We ran r²SCAN+rVV10 on amorphous 70.1SiO₂·19.5Li₂O·10.4Al₂O₃ (remark: a learned potential made the glass) and found that its density is 2.393 g/cm³, its Young's modulus is 72.6 GPa, its mean coordination of the cations is 3.92, its mean bond length is 1.754 Å and its formation energy is -2.92 eV/atom.
When a-Ga₇Ge₃₄Si₁₉S₄₀ is calculated with a learned potential, the density is 3.132 g/cm³, the number density is 39.51 atoms/nm³ and the mean coordination is 3.214.
When amorphous Lu50Ta32Hf18 oxide is calculated with r²SCAN+rVV10 (remark: a learned potential made the glass), the density is 8.715 g/cm³, the Young's modulus is 110 GPa, the mean coordination of the cations is 6.14, the mean bond length is 2.135 Å and the formation energy is -3.52 eV/atom.
We ran r²SCAN+rVV10 on amorphous 54.1PbO·8.1Bi₂O₃·37.8TeO₂ (remark: a learned potential made the glass) and found that its density is 7.345 g/cm³, its Young's modulus is 27.6 GPa, its mean coordination of the cations is 4.42, its mean bond length is 2.265 Å and its formation energy is -1.22 eV/atom.
We ran DFT (r2SCAN) on amorphous W50Ni42P8 (remark: a learned potential made the glass) and found that its density is 14.73 g/cm³, its mean coordination is 12.2, its mean bond length is 2.667 Å and its formation energy is 0.113 eV/atom.
We ran DFT (r2SCAN) on Co₉₀B₁₀ metallic glass (remark: a learned potential made the glass) and found that its density is 8.666 g/cm³, its mean coordination is 12.4, its mean bond length is 2.453 Å and its formation energy is 0.0811 eV/atom.
When a-(In₂O₃)₀.₈₆₉(ZnO)₀.₁₃₁ is calculated with r²SCAN+rVV10 (remark: a learned potential made the glass), the density is 6.777 g/cm³, the Young's modulus is 106 GPa, the mean coordination of the cations is 5.49, the mean bond length is 2.152 Å and the formation energy is -1.76 eV/atom.
When a-Sb₄₀Te₈Se₅₂ is calculated with r²SCAN+rVV10 (remark: a learned potential made the glass), the density is 5.248 g/cm³, the Young's modulus is 18.4 GPa, the mean coordination is 2.54, the mean bond length is 2.674 Å and the formation energy is -0.169 eV/atom.